First-principles data

silicon (Fd-3m, no. 227), Si-site Pd impurity at the 90-degree Shockley partial dislocation, Burgers vector 1/6⟨112⟩, line along ⟨110⟩, glide plane (111), core structure: glide set, with the single-period reconstruction, one defect per 15.4 Å of line
functional: r2SCAN
d_min(Pd–X) in bulk, X = any neighboring atom, charge state 0: 2.34 Å
Löwdin charge of Pd in the bulk, charge state 0: 0.38 e
relaxation volume Ω_rel in the bulk for charge state 0: -2.1 Å^3